Computed values

Formula & Symmetry & System & Method & Remark & Substitution energy E$_{sub}$ [eV] \\
\hline
Cd$_{5}$ZnS$_{6}$ & Pm & Li$_{Cd}$ (site 1 of 5), sublattice concentration 1/20 & r²SCAN & - & 0.3 \\
Sr$_{2}$Au$_{5}$Al$_{5}$ & Pmmm & In$_{Al}$ (next to 3 Al and 5 Au), sublattice concentration 1/10 & PBEsol & - & 0.4 \\
TaNb$_{2}$MoC$_{2}$ & P3m1 & Zr$_{Ta}$, sublattice concentration 1/4 & PBEsol & - & 0.1 \\
A15 Nb$_{3}$Ge & - & Fe$_{Nb}$, sublattice concentration 1/24 & PBEsol & - & 0.1 \\
Hf$_{2}$S & P6$_{3}$/mmc & La$_{Hf}$, sublattice concentration 1/16 & HSE06 & - & 1.3 \\
InAl$_{3}$PAs$_{3}$ & Pmm2 & Mg$_{In}$, sublattice concentration 1/4 & PBEsol & - & 0.1 \\
CaF2-type NiSi$_{2}$ & - & Re$_{Ni}$, sublattice concentration 1/8 & MACE-MPA-0 (machine-learned potential) & - & 1.6 \\
Y$_{5}$C & R$\bar{3}$m & N$_{C}$, sublattice concentration 1/4 & LDA & doubtful: it includes the strain energy of another functional's geometry & -3.6 \\
Cs$_{2}$ZnP$_{2}$Se$_{6}$ & P$\bar{1}$ & I$_{Se}$ (site 1 of 6), sublattice concentration 1/24 & PBEsol & - & 0.1 \\
Hf$_{2}$ZrTi$_{2}$S$_{10}$ & P3m1 & Br$_{S}$ (site 8 of 10), sublattice concentration 1/30 & LDA & doubtful: it includes the strain energy of another functional's geometry & -0.2 \\
HfMoSb4 & Cm & Bi substituting for Sb (next to 3 Hf and 2 Mo), 1 in 32 & PBEsol & - & 0.5 \\
C54 RuAl$_{2}$ & - & Mg$_{Al}$, sublattice concentration 1/16 & r²SCAN & - & 1.6 \\
TaNbMo$_{2}$ & P4/mmm & W$_{Ta}$, sublattice concentration 1/8 & HSE06 & - & 0.2 \\
Ta$_{3}$AlC$_{2}$ MAX phase & - & Ti$_{Ta}$ (3-fold site), sublattice concentration 1/24 & r²SCAN & - & -0.6 \\
Co$_{2}$Al$_{5}$ & P6$_{3}$/mmc & Mo$_{Al}$ (next to 6 Al and 6 Co), sublattice concentration 1/20 & r2SCAN+rVV10 & - & 1.7 \\
Ba3Pb5 & Cmcm & As substituting for Pb (11-fold site), 1 in 20 & HSE06 & - & -0.4 \\
MnCo$_{2}$Al & Fm$\bar{3}$m & Ti$_{Mn}$, sublattice concentration 1/8 & PBEsol & - & -1.2 \\
NbAu$_{2}$ & P6/mmm & Sn$_{Au}$, sublattice concentration 1/18 & HSE06 & doubtful & 0.9 \\
V$_{3}$Al & Pm$\bar{3}$n & In$_{Al}$, sublattice concentration 1/8 & rMS-RPBEl & doubtful: it includes the strain energy of another functional's geometry & 0.8 \\
AuAg$_{2}$In & P4/mmm & Hg$_{In}$, sublattice concentration 1/8 & r2SCAN+SOC & doubtful: it includes the strain energy of another functional's geometry & 0.3 \\
YZr4N4 & I4/m & O substituting for N, 1 in 16 & r2SCAN+D3(BJ) & doubtful: it includes the strain energy of another functional's geometry & -1.5 \\
Pd$_{5}$Zn$_{6}$ & C2/m & Pt$_{Pd}$ (site 3 of 3), sublattice concentration 1/15 & PBEsol & - & 0.0 \\
MgLa$_{2}$Zn$_{3}$Ga$_{4}$ & C222 & Sn$_{Ga}$ (site 2 of 3), sublattice concentration 1/12 & r²SCAN & - & 0.2 \\
CsRbAg$_{2}$HfSe$_{4}$ & P2 & Ta$_{Hf}$, sublattice concentration 1/4 & PET-OMat-S+D3(BJ) (machine-learned potential) & - & 1.9 \\